DFT results

Formula & Case & Theory & Remark & Transition level above valence band of amorphous InGa3Zn2O8 (+1/-1) [eV] \\
\hline
Sn on Ga's site near the interface of amorphous Al2O3 on amorphous InGa3Zn2O8 & 0.7 Å into the amorphous InGa3Zn2O8 from interface 1, at a site bonded to 4 O & TASK & one site in one model; the glass itself may hold the carrier; includes a wider rearrangement of the stack; not converged with the cell's size; the same calculation in HSE06 missed its lab check & 2.23 \\